Simulation summary

amorphous In-Ga-Zn oxide (In:Ga:Zn = 3:1:1), O atom (bonded to 2 In and 2 Ga; to 2 In and 1 Ga without the defect; 3.44 Å from the defect) at an O vacancy with one H 3.9 Å away (charge -1; as H on metal; the missing O was bonded to 2 In and 1 Zn; the metals nearest to the vacant site are Ga at 1.1 Å, Zn at 1.8 Å, Zn at 2.0 Å, In at 3.3 Å and Zn at 3.4 Å); LAK on r2SCAN geometries (remark: such values missed their lab check; a learned potential made the glass; it may ionize in a larger cell; metals trap two of the electrons, and in HSE06 such forms are almost never as stable as charge +1); ¹⁷O NMR quadrupolar coupling parameter C_Q: 2.29 MHz
amorphous mixed oxide of indium, gallium and zinc in the atomic proportions 1:4:1, O atom (bonded to 3 Ga; 3.12 Å from the defect) at an O vacancy (charge 0; the missing O was bonded to 1 In and 3 Ga; nearest metals Ga at 1.5 Å, Ga at 2.0 Å, Ga at 2.4 Å, In at 2.5 Å and Ga at 3.2 Å); HSE06 on r2SCAN geometries (remark: such values missed their lab check; a learned potential made the glass); ¹⁷O NMR quadrupolar coupling parameter C_Q: 4.81 MHz
amorphous In-Zn oxide (In:Zn = 1:1), O atom (bonded to 2 In and 2 Zn; 2.89 Å from the defect) at interstitial H (charge -1; as a hydroxyl; nearest metals In at 2.6 Å, Zn at 2.6 Å, In at 2.6 Å, In at 2.9 Å and Zn at 2.9 Å); HSE06 on r2SCAN geometries (remark: such values missed their lab check; a learned potential made the glass; metals trap two of the electrons, and in HSE06 such forms are almost never as stable as charge +1; includes a lasting rearrangement of the glass); ¹⁷O NMR quadrupolar coupling parameter C_Q: -2.45 MHz
Ga-Zn-O in the amorphous phase (Ga:Zn at. ratio 5:1), O atom (neighbours Ga at 1.89 Å (which has 5 O), Ga at 2.00 Å (5 O), Zn at 2.06 Å (5 O), Ga at 2.07 Å (5 O); 3.49 Å from the defect) at interstitial H (charge -1; as H on metal; nearest metals Ga at 1.6 Å, Ga at 2.7 Å, Ga at 3.2 Å, Ga at 3.2 Å and Zn at 3.4 Å); LAK on r2SCAN geometries (remark: such values missed their lab check; a learned potential made the glass; usually not the lowest form at this charge; includes a lasting rearrangement of the glass); ¹⁷O NMR quadrupolar coupling parameter C_Q: 2.87 MHz; electric-field-gradient (EFG) asymmetry η: 0.30
In-Ga-O in the amorphous phase (In:Ga at. ratio 1:1), O atom (neighbours Ga at 1.84 Å (which has 4 O), In at 2.09 Å (4 O), In at 2.15 Å (6 O); 3.58 Å from the defect) at an O vacancy holding one H (charge -1; as H on metal; the missing O was bonded to 4 In; nearest metals In at 2.0 Å, In at 2.1 Å, In at 2.3 Å, In at 2.4 Å and In at 3.8 Å); DFT (r2SCAN) (remark: such values missed their lab check; a learned potential made the glass; it may ionize in a larger cell; metals trap two of the electrons, and in HSE06 such forms are almost never as stable as charge +1); ¹⁷O NMR quadrupolar coupling parameter C_Q: 4.18 MHz; electric-field-gradient (EFG) asymmetry η: 0.41
In-Zn-O in the amorphous phase (In:Zn at. ratio 2:1), O atom (bonded to 2 In and 2 Zn; 2.72 Å from the defect) at interstitial H (charge -1; as H on metal; nearest metals Zn at 1.9 Å, In at 2.0 Å, Zn at 2.1 Å, Zn at 2.8 Å and In at 3.3 Å); DFT (r2SCAN) (remark: such values missed their lab check; a learned potential made the glass; usually not the lowest form at this charge; the sign means little, as η is near 1); ¹⁷O NMR quadrupolar coupling parameter C_Q: 2.42 MHz; electric-field-gradient (EFG) asymmetry η: 0.92
amorphous mixed oxide of indium, gallium and zinc in the atomic proportions 2:3:1, O atom (bonded to 1 In, 1 Ga and 1 Zn; 2.66 Å from the defect) at an O vacancy with one H 6.0 Å away (charge -1; as H on metal; the missing O was bonded to 1 In and 2 Ga; the metals nearest to the vacant site are In at 2.0 Å, Zn at 2.3 Å, Ga at 2.5 Å, Ga at 3.0 Å and In at 3.1 Å); DFT (r2SCAN) (remark: such values missed their lab check; a learned potential made the glass; it may ionize in a larger cell; metals trap two of the electrons, and in HSE06 such forms are almost never as stable as charge +1); ¹⁷O NMR quadrupolar coupling parameter C_Q: 4.34 MHz; electric-field-gradient (EFG) asymmetry η: 0.47
amorphous Ga-Zn oxide (Ga:Zn = 1:1), O atom (bonded to 1 Ga and 2 Zn at 1.79 to 1.95 Å), defect-free, quenched sample 3; DFT (r2SCAN) (remark: such values missed their lab check; a learned potential made the glass); ¹⁷O NMR quadrupolar coupling parameter C_Q: 4.17 MHz; electric-field-gradient (EFG) asymmetry η: 0.56
Ga-Zn-O in the amorphous phase (Ga:Zn at. ratio 1:5), O atom (bonded to 4 Zn; 2.65 Å from the defect) at an O vacancy (charge +2; the missing O was bonded to 5 Zn; nearest metals Zn at 2.3 Å, Zn at 2.3 Å, Zn at 2.4 Å, Zn at 2.6 Å and Zn at 2.7 Å); HSE06 on r2SCAN geometries (remark: such values missed their lab check; a learned potential made the glass; includes a lasting rearrangement of the glass); ¹⁷O NMR quadrupolar coupling parameter C_Q: -3.14 MHz
amorphous In-Ga-Zn oxide (In:Ga:Zn = 3:2:1), O atom (bonded to 1 In and 2 Ga; 3.98 Å from the defect) at an O vacancy holding one H (charge -1; as H on metal; the missing O was bonded to 1 In, 1 Ga and 1 Zn; nearest metals Zn at 1.9 Å, Ga at 1.9 Å, In at 2.2 Å, Ga at 3.2 Å and In at 3.7 Å); DFT (r2SCAN) (remark: such values missed their lab check; a learned potential made the glass; metals trap two of the electrons, and in HSE06 such forms are almost never as stable as charge +1); ¹⁷O NMR quadrupolar coupling parameter C_Q: 4.68 MHz; electric-field-gradient (EFG) asymmetry η: 0.14
In-Zn-O in the amorphous phase (In:Zn at. ratio 1:3), O atom (bonded to 3 Zn; to 4 Zn without the defect; 2.90 Å from the defect) at an O vacancy with one H 3.4 Å away (charge -1; as H on metal; the missing O was bonded to 4 Zn; the metals nearest to the vacant site are In at 1.8 Å, Zn at 1.9 Å, Zn at 1.9 Å, Zn at 2.7 Å and Zn at 3.1 Å); DFT (r2SCAN) (remark: such values missed their lab check; a learned potential made the glass; it may ionize in a larger cell; metals trap two of the electrons, and in HSE06 such forms are almost never as stable as charge +1); ¹⁷O NMR quadrupolar coupling parameter C_Q: 4.27 MHz; electric-field-gradient (EFG) asymmetry η: 0.41
In₂O₃ in the amorphous state, O atom (bonded to 3 In; to 4 In without the defect; 3.60 Å from the defect) at interstitial H (charge -1; as a hydroxyl; nearest metals In at 2.6 Å, In at 2.7 Å, In at 2.7 Å, In at 2.8 Å and In at 2.9 Å); LAK on r2SCAN geometries (remark: such values missed their lab check; a learned potential made the glass; it may ionize in a larger cell; metals trap two of the electrons, and in HSE06 such forms are almost never as stable as charge +1; includes a lasting rearrangement of the glass); ¹⁷O NMR quadrupolar coupling parameter C_Q: -4.56 MHz
In-Zn-O in the amorphous phase (In:Zn at. ratio 1:2), O atom (bonded to 1 In and 3 Zn at 1.96 to 2.16 Å), defect-free, quenched sample 4; HSE06 on r2SCAN geometries (remark: such values missed their lab check; a learned potential made the glass); ¹⁷O NMR quadrupolar coupling parameter C_Q: -1.68 MHz
amorphous In-Ga-Zn oxide (In:Ga:Zn = 2:1:2), O atom (bonded to 2 In and 1 Ga; 3.10 Å from the defect) at an O vacancy holding two H (charge +2; as one H on metal and a hydroxyl; the missing O was bonded to 1 In, 1 Ga and 1 Zn; nearest metals Ga at 1.7 Å, In at 2.3 Å, Zn at 2.4 Å, In at 3.3 Å and Zn at 3.4 Å); LAK on r2SCAN geometries (remark: such values missed their lab check; a learned potential made the glass); ¹⁷O NMR quadrupolar coupling parameter C_Q: 4.78 MHz
In-Ga-O in the amorphous phase (In:Ga at. ratio 1:5), O atom (bonded to 1 In and 2 Ga; 3.66 Å from the defect) at interstitial H (charge -1; as a hydroxyl; nearest metals Ga at 2.3 Å, Ga at 2.5 Å, Ga at 2.6 Å, Ga at 2.7 Å and Ga at 2.9 Å); LAK on r2SCAN geometries (remark: such values missed their lab check; a learned potential made the glass; metals trap two of the electrons, and in HSE06 such forms are almost never as stable as charge +1; includes a lasting rearrangement of the glass); ¹⁷O NMR quadrupolar coupling parameter C_Q: 4.79 MHz
amorphous mixed oxide of indium, gallium and zinc in the atomic proportions 1:3:2, O atom (bonded to 1 In, 1 Ga and 1 Zn; 3.51 Å from the defect) at an O vacancy (charge +2; the missing O was bonded to 1 In, 1 Ga and 2 Zn; nearest metals Ga at 2.0 Å, Zn at 2.1 Å, Zn at 2.5 Å, In at 2.7 Å and Ga at 3.5 Å); LAK on r2SCAN geometries (remark: such values missed their lab check; a learned potential made the glass; includes a lasting rearrangement of the glass); ¹⁷O NMR quadrupolar coupling parameter C_Q: 3.81 MHz
amorphous In-Ga-Zn oxide (In:Ga:Zn = 1:3:6), O atom (bonded to 1 Ga and 2 Zn; 3.81 Å from the defect) at an O vacancy holding one H (charge +1; as H on metal; the missing O was bonded to 2 Ga and 2 Zn; nearest metals Zn at 1.8 Å, Ga at 1.9 Å, Ga at 2.4 Å, Zn at 2.4 Å and Ga at 3.5 Å); DFT (r2SCAN) (remark: such values missed their lab check; a learned potential made the glass); ¹⁷O NMR quadrupolar coupling parameter C_Q: 4.51 MHz; electric-field-gradient (EFG) asymmetry η: 0.81
Ga-Zn-O in the amorphous phase (Ga:Zn at. ratio 2:1), O atom (bonded to 2 Ga and 1 Zn; 3.38 Å from the defect) at interstitial H (charge -1; as H on metal; nearest metals Ga at 1.5 Å, Ga at 3.3 Å, Zn at 3.3 Å, Ga at 3.3 Å and Ga at 3.4 Å); LAK on r2SCAN geometries (remark: such values missed their lab check; a learned potential made the glass; usually not the lowest form at this charge; includes a lasting rearrangement of the glass); ¹⁷O NMR quadrupolar coupling parameter C_Q: 5.25 MHz
amorphous mixed oxide of indium, gallium and zinc in the atomic proportions 2:1:3, O atom (bonded to 1 In, 1 Ga and 1 Zn; to 2 In, 1 Ga and 1 Zn without the defect; 2.83 Å from the defect) at an O vacancy (charge +2; the missing O was bonded to 1 Ga and 3 Zn; nearest metals Zn at 2.3 Å, Zn at 2.4 Å, Zn at 2.6 Å, Ga at 3.0 Å and Zn at 3.4 Å); LAK on r2SCAN geometries (remark: such values missed their lab check; a learned potential made the glass); ¹⁷O NMR quadrupolar coupling parameter C_Q: 5.00 MHz
amorphous In-Ga-Zn oxide (In:Ga:Zn = 2:1:1), O atom (bonded to 2 In and 1 Zn; to 3 In and 1 Zn without the defect; 2.06 Å from the defect) at interstitial H (charge +1; as a hydroxyl; nearest metals Zn at 2.6 Å, In at 2.7 Å, In at 3.0 Å, In at 3.0 Å and In at 3.0 Å); DFT (r2SCAN) (remark: such values missed their lab check; a learned potential made the glass; includes a lasting rearrangement of the glass); ¹⁷O NMR quadrupolar coupling parameter C_Q: 2.58 MHz; electric-field-gradient (EFG) asymmetry η: 0.76
amorphous In-Zn oxide (In:Zn = 5:1), O atom (bonded to 3 In and 1 Zn; 3.64 Å from the defect) at interstitial H (charge +1; as a hydroxyl; nearest metals Zn at 2.3 Å, In at 2.4 Å, In at 2.4 Å, In at 2.6 Å and In at 3.7 Å); DFT (r2SCAN) (remark: such values missed their lab check; a learned potential made the glass); ¹⁷O NMR quadrupolar coupling parameter C_Q: 2.75 MHz; electric-field-gradient (EFG) asymmetry η: 0.71
Ga-Zn-O in the amorphous phase (Ga:Zn at. ratio 1:2), O atom (bonded to 2 Ga and 1 Zn; 2.75 Å from the defect) at an O vacancy holding two H (charge 0; as two H on metals; the missing O was bonded to 4 Zn; nearest metals Zn at 1.6 Å, Zn at 1.8 Å, Zn at 2.3 Å, Zn at 2.6 Å and Zn at 3.4 Å); DFT (r2SCAN) (remark: such values missed their lab check; a learned potential made the glass; the sign means little, as η is near 1); ¹⁷O NMR quadrupolar coupling parameter C_Q: 5.07 MHz; electric-field-gradient (EFG) asymmetry η: 0.92
amorphous mixed oxide of indium, gallium and zinc in the atomic proportions 10:1:1, O atom (bonded to 4 In at 2.13 to 2.35 Å), defect-free, quenched sample 6; DFT (r2SCAN) (remark: such values missed their lab check; a learned potential made the glass; the sign means little, as η is near 1); ¹⁷O NMR quadrupolar coupling parameter C_Q: -3.59 MHz; electric-field-gradient (EFG) asymmetry η: 0.97
In-Ga-O in the amorphous phase (In:Ga at. ratio 3:1), O atom (bonded to 2 In and 1 Ga; 3.95 Å from the defect) at an O vacancy (charge 0; the missing O was bonded to 3 In; nearest metals In at 1.6 Å, In at 1.8 Å, In at 2.3 Å, Ga at 3.6 Å and In at 3.8 Å); HSE06 on r2SCAN geometries (remark: such values missed their lab check; a learned potential made the glass); ¹⁷O NMR quadrupolar coupling parameter C_Q: 5.93 MHz